GFN1-xTB (tight binding) run on alpha-titanium in P63/mmc (remark: without LO-TO splitting) finished: highest phonon wavenumber at q = 0 (without LO–TO splitting) = 307 1/cm
DFT (PBE) run on GeNi2Si3Ti2 in Pm, +1% isotropic strain within the (001) plane finished: volume = 14.3 Å³/atom
DFT (r2SCAN) run on CrFeNiPt in Pmm2 finished: unit cell dimension a = 2.706 angstrom, lattice parameter b = 3.617 angstrom, lattice parameter c = 5.263 angstrom, mass density = 11.66 g/cm3, average nearest-neighbour interatomic distance = 2.511 angstrom, shortest bond length from Fe to its first coordination sphere = 2.439 angstrom
rigid-ion Morse (force field) run on BaSrTi2O6 in Cm, +5.4% shear strain between [100] and [010] (remark: doubtful) finished: total energy per atom referenced to zero strain = 6.169 meV/atom, shear stress τ = 2.963 GPa